Calculated properties

r²SCAN + SOC run on C14H10O10 (P-1) finished: valence-band spin splitting Δ_v = 0.00 meV, valence-band linear Rashba/Dresselhaus spin-splitting coefficient = 0.00 eV Å, conduction-band spin splitting Δ_c = 0.00 meV, linear spin-splitting coefficient of the conduction band = 0.00 eV Å